MgHfNi (space group P-62m) by DFT (r2SCAN) → electronic DOS in a window of about ±0.4 eV centered on the Fermi energy 0.752 states/eV per atom
TiTe2 (titanium ditelluride) (space group P6_3mc), S at the Te position (STe) (site 1 of 2), 1 in 16 by optPBE-vdW → electronic DOS in a window of about ±0.4 eV centered on the Fermi energy 0.526 states/eV per atom
Co2FeAl (space group Fm-3m), Ru at the Co position (RuCo), 6.25% Ru by hybrid DFT (HSE06) (remark: doubtful: the cells may be in different spin or electronic states, so their differences needn't come from the stated change) → electronic DOS in a window of about ±0.4 eV centered on the Fermi energy 0.318 states/eV per atom, electron spin polarization in an energy window around E_F -11.85 %, total magnetization of the cell 44.13 Bohr magnetons, maximum local spin moment 3.256 Bohr magnetons
Zr3TiTe8 (space group R-3m) by HSE06+D3(BJ) → electronic DOS in a window of about ±0.4 eV centered on the Fermi energy 0.195 states/eV per atom
MnCo4In (space group F-43m) by DFT (r2SCAN) → electronic DOS in a window of about ±0.4 eV centered on the Fermi energy 0.833 states/eV per atom, electron spin polarization in an energy window around E_F -60.16 %, maximum local spin moment 3.834 Bohr magnetons
La2Pd5Ge2 (space group P4/mmm), neutral Ge-on-Pd antisite defect (GePd) (14-fold site), 36-atom cell by DFT (PBEsol) → electronic DOS in a window of about ±0.4 eV centered on the Fermi energy 0.432 states/eV per atom
Nb4Pt (space group Fmmm), neutral Pt-on-Nb antisite defect (PtNb) (next to 10 Nb and 4 Pt), 35-atom cell by DFT (PBEsol) → electronic DOS in a window of about ±0.4 eV centered on the Fermi energy 0.941 states/eV per atom
Mg3Pt4Zn (space group I4/mmm), neutral Zn vacancy, 32-atom cell by hybrid DFT (HSE06) → electronic DOS in a window of about ±0.4 eV centered on the Fermi energy 0.199 states/eV per atom
TiNi2Si2 (space group I4/mmm), Al at the Si position (AlSi), 10% Al by SCAN+rVV10 → electronic DOS in a window of about ±0.4 eV centered on the Fermi energy 0.672 states/eV per atom
Ti4O5 (space group I4/m), C at the O position (CO) (5-fold site), 20% C by SG4 → electronic DOS in a window of about ±0.4 eV centered on the Fermi energy 0.348 states/eV per atom
Hf3Zr3TiN8 (space group R-3m) by hybrid DFT (HSE06) → electronic DOS in a window of about ±0.4 eV centered on the Fermi energy 0.178 states/eV per atom
Hf2V2C3N (space group Pmmm), neutral vanadium vacancy (Vac_V) (next to 4 C and 2 N), 32-atom cell by DFT (r2SCAN) → electronic DOS in a window of about ±0.4 eV centered on the Fermi energy 0.445 states/eV per atom
ZrNbCu2Si4 (space group P4mm) by DFT (PBEsol) → electronic DOS in a window of about ±0.4 eV centered on the Fermi energy 0.221 states/eV per atom
TaNi2Te3, Co substituting for Ni (9-fold site) in a sheet, 1 in 12 by DFT (PBEsol) → electronic DOS in a window of about ±0.4 eV centered on the Fermi energy 0.639 states/eV per atom
Ti3NbCo4Si4 (space group Pm) by hybrid DFT (HSE06) → electronic DOS in a window of about ±0.4 eV centered on the Fermi energy 0.447 states/eV per atom, formation energy referenced to the R-3m phases of NbCoSi and TiCoSi 2.051 meV per atom
ZrNbAlC (space group P-3m1), Si substituting for Al, 1 in 8 by DFT (PBEsol) → electronic DOS in a window of about ±0.4 eV centered on the Fermi energy 0.375 states/eV per atom